scandium copper silicide ScCu2Si2 (#139), neutral Cu vacancy, 25-atom cell, μi = μi(pure element) by mBEEF (remark: doubtful: it includes the strain energy of another functional's geometry) => formation energy 1.13 eV
Co-Pd-Ni compound CoPd3Ni4 (#6), neutral Ni vacancy (site 4 of 4), 32-atom cell, μi = μi(pure element) by DFT (PBEsol) => formation energy 1.36 eV
Y2PtZn3 (Pmm2), neutral Zn vacancy (next to 3 Zn), 24-atom cell, from the pure elements by r2SCAN meta-GGA => formation energy 1.54 eV
Cd3ZnS3Se (#38), neutral S vacancy (next to 3 Cd and 1 Zn), 32-atom cell, μi = μi(pure element) by r2SCAN+SOC (remark: doubtful: it includes the strain energy of another functional's geometry) => formation energy 2.55 eV
hafnium tantalum molybdenum carbide HfTa2MoC4 (#119), neutral Hf vacancy, 32-atom cell, μi = μi(pure element) by HSE06 hybrid DFT (remark: doubtful: it includes the strain energy of another functional's geometry) => formation energy 4.93 eV
MoSiC2 (R3m), neutral Si interstitial, 28-atom cell, from the pure elements by DFT-LDA (remark: doubtful: it includes the strain energy of another functional's geometry) => formation energy 0.30 eV
MnAsSe4, neutral Se antisite on the As site in a sheet, 36-atom cell, μi = μi(pure element) by DFT-LDA (remark: doubtful: it includes the strain energy of another functional's geometry) => formation energy 0.71 eV
Ti2Sn2SSe7 (#156), neutral Se self-interstitial, 36-atom cell, μi = μi(pure element) by DFT-LDA (remark: doubtful: it includes the strain energy of another functional's geometry) => formation energy 0.86 eV
Cu2HfSSe2 (#2), neutral Xe interstitial, 24-atom cell, μi = μi(pure element) by AM05 (remark: doubtful: it includes the strain energy of another functional's geometry) => formation energy 5.48 eV
cubic perovskite strontium metasilicate, neutral Sr antisite on the Si site, 40-atom cell, μi = μi(pure element) by DFT (PBEsol) (remark: doubtful) => formation energy 8.15 eV
Ti2HfNb2C5 (R3m), neutral Hf vacancy, 40-atom cell, from the pure elements by DFT (PBEsol) (remark: doubtful: the cell's symmetry or starting geometry may have kept it from a lower structure) => formation energy 7.90 eV
lanthanum zirconium rhodium antimonide La2ZrRh4Sb3 (#115), neutral Zr antisite on the Rh site (site 3 of 3), 30-atom cell, μi = μi(pure element) by HSE06 hybrid DFT (remark: doubtful: it includes the strain energy of another functional's geometry) => formation energy 3.76 eV
Na5InS4 (P21/m), neutral S vacancy (site 2 of 3), 40-atom cell, from the pure elements by DFT-LDA (remark: doubtful: it includes the strain energy of another functional's geometry) => formation energy 2.80 eV
La-Ru-Zn compound La2RuZn3 (#166), neutral Zn vacancy, 24-atom cell, μi = μi(pure element) by r2SCAN meta-GGA => formation energy 1.40 eV
lithium silver bismuth chloride LiAg2BiCl6 (#146), neutral Bi antisite on the Ag site (site 2 of 2), 30-atom cell, μi = μi(pure element) by rVV10 (remark: doubtful: it includes the strain energy of another functional's geometry) => formation energy 0.74 eV
Sc-V-Ga compound ScV2Ga4 (#139), neutral Ga antisite on the Sc site, 28-atom cell, μi = μi(pure element) by HSE06 hybrid DFT (remark: doubtful: it includes the strain energy of another functional's geometry) => formation energy 3.12 eV
Zn6S5Se (#5), neutral Se self-interstitial, 36-atom cell, μi = μi(pure element) by DFT-LDA (remark: doubtful: it includes the strain energy of another functional's geometry) => formation energy 2.03 eV
MgSiO3 (magnesium metasilicate) (#44), neutral O vacancy (site 4 of 4), 30-atom cell, μi = μi(pure element) by DFT (PBEsol) => formation energy 6.29 eV
Ni2B (dinickel boride) (#225), neutral Ni vacancy, 24-atom simulation cell, B-rich chemical potentials by DFT (PBEsol) => formation energy 1.39 eV
europium silver phosphide EuAgP (#194), neutral N interstitial, 24-atom cell, μi = μi(pure element) by DFT (PBEsol) => formation energy 0.00 eV
SnGe3Si6 (I-4m2), neutral Ge interstitial, 30-atom cell, from the pure elements by r2SCAN meta-GGA => formation energy 3.91 eV
K2Pb2O3 (I213), neutral K vacancy, 28-atom cell, from the pure elements by r2SCAN+rVV10 => formation energy 3.63 eV
Ti-Ru-Ir-Al compound Ti2Ru3IrAl2 (#123), neutral Ti antisite on the Ru site (next to 8 Ti), 32-atom cell, μi = μi(pure element) by PET-OMat-S (machine-learned potential) => formation energy 1.78 eV
Ba2In2O5 (barium indate) (#15), neutral In vacancy, 36-atom cell, μi = μi(pure element) by r2SCAN meta-GGA => formation energy 7.13 eV